With MACE-MPA-0 (machine-learned potential), we obtain for MgCu2SiTeS3 (Pmn2_1, no. 31) an E_form of -0.56 eV per atom.
Calculations on Mg4HfAg5 (P4/mmm, no. 123) with mBEEF (remark: doubtful: it includes the strain energy of another functional's geometry) yield an E_form of -0.26 eV per atom.
Calculations on Pt2BiSbAs2 (P2_1, no. 4) with HSE06 hybrid DFT (remark: doubtful: it includes the strain energy of another functional's geometry) yield an E_form of -0.54 eV per atom.
Calculations on HfW3Mo4N8 (Pm, no. 6) with PET-OMAD-S (machine-learned potential) yield an E_form of -0.66 eV per atom.